We ran r2SCAN on a sheet of C [R-3m] (3 layers) (remark: doubtful) and found that its electron work function is 4.31 eV. In experiments on C (graphene), the work function is 4.5 eV (monolayer, neutral graphene).